Simulation summary

r2SCAN meta-GGA run on a-InGaZnO4 obtained at a quenching rate of 270 K ps⁻¹, O atom (bonded to 2 In and 1 Zn; to 2 In and 2 Zn without the defect; 2.93 Å from the defect) at an O vacancy holding one H (charge -1; as H on metal; the missing O was bonded to 2 In and 1 Zn; nearest metals In at 1.9 Å, In at 2.0 Å, In at 2.6 Å, Ga at 3.2 Å and Ga at 3.3 Å) (remark: not checked against measurements; a learned potential made the glass; metals trap two of the electrons, and in HSE06 such forms are almost never as stable as charge +1; includes a lasting rearrangement of the glass; without the cell's charged background, about 0.2 eV higher per unit of positive charge; with the core hole its sign may differ) finished: ΔE_B(O 1s, initial state) with respect to the pristine-film O average = -0.50 eV, initial-state O 1s core-level shift (CLS) from the same atom's binding energy in the pristine structure = 0.03 eV